* breakup of surface-bound (CH3)2NNH2 into adsorbed N(CH3)2 and NH2 fragments on the (0001) face of ruthenium already carrying 9.8 CO per square nanometer, 1.02 nm² of surface per periodic cell: rev-vdW-DF2 (remark: the layer rearranges into a higher form than its reference, and a lower one may exist) N–N distance at the transition state (breaking bond) 2.33 Å, rigid-slab imaginary frequency at the first-order saddle point, given as a positive number 154 cm^-1, net adsorbate charge at the transition state from Bader analysis -0.03 e, zero-point energy correction to the forward activation energy -0.13 eV